Simulation summary

Task: estimate the scalar-relativistic r2SCAN result for the argon–selenium neutral-atom pair in isolation (lowest state found, head-on (180° c.m. scattering), c.m. energies) (remark: not checked against measurements).
Answer: distance of closest approach (at 1 eV) 2.403 Å, distance of closest approach (at 3 eV) 1.894 Å, distance of closest approach (at 10 eV) 1.578 Å, distance of closest approach (at 30 eV) 1.317 Å, distance of closest approach (at 100 eV) 1.034 Å and distance of closest approach (at 300 eV) 0.765 Å

Task: estimate the HSE06-D3(BJ)//r2SCAN+rVV10 result for the reaction [C2H5O]* + MoCl5 → Cl* + [C2H5O]MoCl4 at a full inhibitor layer of ethanol (bound by EtOH + OH* → C2H5O* + H2O; 4.1 per nm²), less one molecule per cell, on a-TiO2 with a surface OH coverage of 4.1 per nm² (simulation cell cross-section 1.46 nm²) (remark: not checked against measurements; from a constrained structure, not a true saddle; one patch of a glass that a learned potential made; the products lie above the transition state).
Answer: transition-state energy (relative to the separated reactants) -1.08 eV

Q: What does r²SCAN give for an In atom (bonded to 5 O; 3.93 Å from the defect) at interstitial H (charge +1; as a hydroxyl; nearest metals Ga at 2.3 Å, Zn at 2.4 Å, Zn at 2.6 Å, In at 2.8 Å and In at 2.8 Å) in glassy InGaZnO4 (remark: such values missed their lab check, which had only other elements; a learned potential made the glass; includes a lasting rearrangement of the glass)?
A: The quadrupole coupling C_Q of ¹¹⁵In is 323 MHz and the field-gradient asymmetry η is 0.60.

Task: estimate the ωB97M-V//ωB97X-D3(BJ) result for the gas-phase dissociative ionization e⁻ + ReO3Me → ReO3⁺ + CH3 + 2 e⁻ (remark: not checked against measurements; unsure, as CCSD(T) disagrees).
Answer: thermochemical threshold energy at 0 K 14.20 eV

Task: estimate the harmonic transition-state theory on r2SCAN+rVV10//rev-vdW-DF2 result for the reaction SiH2N(CH3)2* → N(CH3)2* + SiH2* on Mo(110) (remark: the same calculation in rev-vdW-DF2 missed its lab check on barriers).
Answer: log10 of the forward rate constant in s⁻¹ (200 °C) 9.0, log10 of the forward rate constant in s⁻¹ (300 °C) 9.8, log10 of the forward rate constant in s⁻¹ (400 °C) 10.4 and log10 of the backward rate constant in s⁻¹ (300 °C, per site at unit coverages) 5.2

Q: What does PW6B95-D3(BJ)//ωB97X-D3(BJ) give for the gas-phase protolysis TaI5 + CH3OH → Ta(CH3O)I4 + HI (remark: the same calculation in ωB97M-V missed its lab check on activation energies)?
A: The activation enthalpy at 298 K (from separated reactants, singlet path) is -3.5 kJ/mol.

Q: What does rev-vdW-DF2 give for the elementary step CH3C(C)CH* + O* → CH3C(C)C* + OH* on Ru(0001)?
A: The C-H distance in the transition state (breaking bond) is 1.53 Å, the H-O distance in the transition state (forming bond) is 1.27 Å, the magnitude of the transition state's imaginary frequency (rigid slab) is 1680 cm-1, the net Bader charge on the adsorbate in the transition state is -1.53 e and the zero-point correction to the forward barrier is -0.17 eV.

Q: What does rev-vdW-DF2 give for the elementary step SiF3I* + * → SiF2I* + F* on NiSi2(111) with Si termination (remark: this method missed its lab check; the path may rise further; only an estimate, as no saddle converged)?
A: The activation barrier from the adsorbed reactant is 0.46 eV and the energy of the transition state relative to the gas-phase reactant is 0.13 eV.

Q: What does HSE06 give for HfO2 with the monoclinic P21/c structure, N incorporated on 3.12% of anion sites, O-site vacancies (1.56%) providing charge compensation (σ = 0, Hf32O61N2 supercell) (remark: not checked against measurements)?
A: The calculated band gap (counting any defect levels) is 5.06 eV.

Q: What does rev-vdW-DF2 give for Hf_Mo+V_Te defect complex in free-standing 2H-MoTe2 single layer (remark: not checked against measurements)?
A: The formation energy when neutral (from hcp Hf, bcc Mo and solid Te) is 1.67 eV.

Task: estimate the a collision-limit estimate on ωB97M-V//PBE0-D3(BJ) result for the gas-phase reaction Mo(NtBu)2(Me-amd)2 → Mo(NtBu)2(Me-amd) + Me-amd (Me-amd: N,N'-dimethylacetamidinato) (remark: not checked against measurements).
Answer: log10 of an upper bound on the high-pressure rate constant in s⁻¹ (200 °C) -9.1, log10 of an upper bound on the high-pressure rate constant in s⁻¹ (300 °C) -3.8 and log10 of an upper bound on the high-pressure rate constant in s⁻¹ (400 °C) 0.0

Q: What does r²SCAN give for Li interstitial in a-SiO2 (E_F = E_CBM − E_g/2) (remark: not checked against measurements; a learned potential made the glass)?
A: The most stable charge state is 1 e.